r²SCAN run on tetragonal Mn4Fe6Hg3 intermetallic (space group P-4m2, no. 115) finished: net moment = 0.00 μB per atom
r²SCAN run on monoclinic LaMgO6SbSr (space group P2_1, no. 4) finished: net moment = 0.00 μB per atom
r2SCAN+rVV10 run on trigonal copper telluride Cu3Te4 (space group P-3m1, no. 164) finished: net moment = 0.00 μB per atom
r²SCAN run on orthorhombic HgLi2O4Si (space group Pnma, no. 62) finished: net moment = 0.00 μB per atom
r²SCAN run on tetragonal rhenium aluminum germanide ReAlGe (space group P4/nmm, no. 129) finished: net moment = 0.00 μB per atom
r²SCAN run on Er3Ru2GaGe2 (space group Cmc21) (remark: 4f moments left out) finished: net moment = 0.00 μB per atom
r²SCAN run on triclinic Ba7CsIr12O38 (space group P1, no. 1) (remark: the magnetic order is undecided) finished: net moment = 0.00 μB per atom
r2SCANh run on hexagonal magnesium molybdenum nitride MgMoN2 (space group P-6m2, no. 187) finished: net moment = 0.00 μB per atom
r2SCAN+rVV10 run on orthorhombic ClGaHgS2 (space group Pmn2_1, no. 31) finished: net moment = 0.00 μB per atom
r²SCAN run on triclinic cobalt titanium oxide CoTi3O7 (space group P-1, no. 2) finished: net moment = 0.00 μB per atom
r²SCAN run on Ca7Ti8TcO24 (space group Pmm2) finished: net moment = 0.07 μB per atom
HSE06 run on Sc7AlO12 (space group R-3) finished: net moment = 0.00 μB per atom
r2SCAN+rVV10 run on tetragonal HfPt3Sb2Sc2Sn (space group I-4m2, no. 119) finished: net moment = 0.00 μB per atom
HSE06 run on monoclinic potassium yttrium scandium selenide K2YScSe4 (space group P2/m, no. 10) finished: net moment = 0.00 μB per atom
r²SCAN run on tetragonal TmMg2 intermetallic (space group I4/mmm, no. 139) (remark: 4f moments left out) finished: net moment = 0.05 μB per atom
r²SCAN run on C-type neodymium sesquioxide (remark: 4f moments left out) finished: net moment = 0.00 μB per atom
r²SCAN run on monoclinic sodium zirconium oxide (space group C2/m, no. 12) finished: net moment = 0.00 μB per atom
r2SCAN+rVV10 run on monoclinic B3FN2O (space group Cc, no. 9) finished: net moment = 0.00 μB per atom
optB86b-vdW run on tetragonal lead cadmium bromide PbCdBr4 (space group I4_1/a, no. 88) finished: net moment = 0.00 μB per atom
r2SCAN+U+rVV10 run on triclinic Cu2(HCO3)(NO3)3 (space group P-1, no. 2) (remark: the magnetic order is undecided) finished: net moment = 0.00 μB per atom
r²SCAN run on tetragonal Fe3NiAl4 intermetallic (space group P4/mmm, no. 123) finished: net moment = 0.00 μB per atom
r2SCAN+D4 run on rhombohedral diantimony tritelluride (space group R-3m, no. 166) finished: net moment = 0.00 μB per atom
r2SCAN+rVV10 run on tetragonal Ge2O6Sn (space group P4_2/mnm, no. 136) finished: net moment = 0.00 μB per atom
r²SCAN run on orthorhombic thorium cobalt silicide Th4Co2Si5 (space group Cmmm, no. 65) finished: net moment = 0.00 μB per atom